Calculated properties

Q: What does G0W0 from r²SCAN (with r²SCAN's spin-orbit coupling added) give for Ga2IBr (Amm2)?
A: The smallest direct bandgap in single-shot GW (G₀W₀) with spin–orbit effects is 1.56 eV and the calculated E_g,dir − E_g (G0W0+SOC) is 0.00 eV.

Task: estimate the r²SCAN result for tetragonal Cu₂Ge (P4/nmm).
Answer: D_calc 8.16 g/cm^3, ΔE vs. competing phases 81 meV per atom, cohesive energy per atom 3.81 eV/atom and density of states at the Fermi level 0.34 per eV per atom

Task: estimate the r²SCAN+rVV10 result for tetragonal BaO₂ (I4/mmm).
Answer: D_calc 5.74 g/cm^3, ΔE vs. competing phases -218 meV per atom and cohesive energy per atom 4.81 eV/atom
In the lab, BaO2 (I4/mmm) shows a density of 5.43 g/cm³ (tetragonal).

Q: What does an independent-particle absorption spectrum (r²SCAN+rVV10, shifted to HSE06's gap) give for monoclinic TcO₃F (P2₁/c)?
A: The birefringence at 589 nm is 0.215, the index of refraction at 589 nm is 2.08 and the calculated absorption onset relative to the band gap is 0.00 eV.

Task: estimate the DD-r²SCANH with spin-orbit coupling result for orthorhombic RbB₃O₅ (P2₁2₁2₁).
Answer: offset of the lowest direct gap above the band gap computed with DD-r²SCANH 0.01 eV

Task: estimate the r²SCAN+rVV10 with independent particles and HSE06's gap result for triclinic Rb₃(NO₂)Br₂ (P1) (gap: HSE06, wavelength: 589, thickness: 500).
Answer: optical absorption coefficient α at 589 nm 0.00 per μm, photovoltaic efficiency limit for an absorber thickness of 500 nm 0.0 %, ε_∞ (IPA) 2.39 and constringence 46.1

Task: estimate the HSE06's gap, shifted by Allen-Heine-Cardona theory (PBEsol) and a learned potential's expansion (of a structure that only it relaxed) result for orthorhombic K₂ZrS₃ (Cmc2₁).
Answer: calculated band gap at 300 K 2.41 eV

Task: estimate the r²SCAN+rVV10 result for monoclinic SeSBr₂ (Cc).
Answer: DOS effective mass of electrons m_de 2.86 m₀, minimum directional electron effective mass 1.47 m₀, effective electron mass m_n* in the direction of largest mass 8.52 m₀, CB to CB+1 separation ΔE at the CBM k-point 0.07 eV, valence-band DOS effective mass 3.50 m₀ and hole effective mass in the lightest direction 0.51 m₀

Task: estimate the PBEsol, Reuss's bound at 300 K result for hexagonal HfB₂.
Answer: bulk modulus in the Reuss approximation at 300 K calculated with the PBEsol functional 253 GPa
Experiment gives it a bulk modulus of 210 GPa (298 K, derived from measured Young's and shear moduli; common value for TiB2, ZrB2 and HfB2).

Task: estimate the r²SCAN result for tetragonal FePd₂H₂ (I4/mmm).
Answer: average volume per atom 10.0 Å³/atom

Q: What does HSE give for Cs3Tl(TeO3)2 (P3m1)?
A: The magnetization M is 0.00 μB per atom.

Task: estimate the r²SCAN+rVV10 result for LiYZnPo3 (Cmc21).
Answer: average volume per atom 32.6 Å³/atom